Al6BAs7 in R3m / PET-OMat-S (machine-learned potential) / bulk modulus 71 GPa